DFT results

tetragonal Zr-Bi compound Zr<sub>5</sub>Bi<sub>4</sub> [No. 87] was studied in r²SCAN+rVV10, where its mean Bader charge (Zr) equals 1.00 e and its mean Bader charge (Bi) equals -1.26 e.
SrLaY2Se4 [P2/m] was studied in r²SCAN+rVV10, where its states at the Fermi level equals 0.44 per eV per atom.
Within r²SCAN+rVV10, monoclinic rubidium yttrium neptunium selenide (Rb<sub>3</sub>YNp<sub>2</sub>Se<sub>6</sub>) [No. 12] is found to have an electron effective mass of 0.50 electron masses.
Within r2SCAN, rhombohedral Dy-Cu-Ga compound Dy<sub>2</sub>Cu<sub>12</sub>Ga<sub>5</sub> [No. 166] is found to have a formation energy of -0.24 eV per atom.
Y2Rh2Ir3B4 [Fmmm] was studied in r2SCAN, where its reflectance (450 nm) equals 47 %, its reflectance (550 nm) equals 50 %, its reflectance (633 nm) equals 52 % and its reflectance (650 nm) equals 51 %.
tetragonal Nb-V-Ir compound NbV<sub>5</sub>Ir<sub>2</sub> [No. 115] was studied in r2SCAN, where its reflectance (450 nm) equals 63 %, its reflectance (550 nm) equals 66 %, its reflectance (633 nm) equals 66 % and its reflectance (650 nm) equals 67 %.
Within r²SCAN+rVV10, BaSmCuTeSe2 [Cmcm] is found to have an electron density of states mass of 0.73 m_e, an effective density of conduction states at 300 K of 1.6e+19 per cm³, a distance to the next conduction band of 0.37 eV, a hole mass of 0.53 m_e, a hole density of states mass of 0.70 m_e and an effective density of valence states at 300 K of 1.5e+19 per cm³.
When PbS (Fm-3m) is measured, the band gap is 0.41 eV (direct). hexagonal lead sulfide (PbS) [No. 176] was studied in r²SCAN+rVV10, where its calculated band gap equals 1.65 eV.
Within r²SCAN+rVV10, Y3Te4 [C2/m] is found to have a resistivity times mean free path along worst axis of 39.9 ×10⁻¹⁶ Ω m².
tetragonal Dy<sub>4</sub>Si<sub>2</sub>O<sub>7</sub>S<sub>3</sub> [No. 141] was studied in HSE06 (remark: 4f levels left out), where its calculated band gap equals 3.61 eV.
Within r²SCAN+rVV10, orthorhombic rubidium chromium selenide (Rb<sub>2</sub>CrSe<sub>2</sub>) [No. 72] is found to have a quadrupole coupling size (Cr) of 16.6 MHz, a highest NQR line (Cr) of 8.34 MHz, a field gradient Vzz (Se) of -5.99 ×10²¹ V/m² and a field gradient's asymmetry (Se) of 0.99.
Within r2SCAN, Ta2MoZn [P4/mmm] is found to have a mean Bader basin volume (Ta) of 16.1 Å³, a mean Bader basin volume (Mo) of 17.6 Å³ and a mean Bader basin volume (Zn) of 15.5 Å³.
Within r²SCAN+rVV10 shifted to the HSE06 gap, tetragonal Bi<sub>2</sub>Se<sub>2</sub>Cl<sub>7</sub> [No. 85] is found to have a refractive index at 589 nm (across c) of 3.14 and a refractive index at 589 nm (along c) of 2.24.
Within r2SCAN, Ta3Nb2Pt [P4/mmm] is found to have a states at Fermi level with spin-orbit coupling of 0.78 per eV per atom and a cohesive energy with spin-orbit coupling of 6.98 eV/atom.
rutile PtO<sub>2</sub> was studied in r2SCAN, where its resistivity times mean free path along worst axis equals 37.8 ×10⁻¹⁶ Ω m².
tetragonal Rh-Ag-In compound RhAgIn<sub>2</sub> [No. 123] was studied in r2SCAN (remark: elastically unstable), where its density equals 10.1 g/cm³.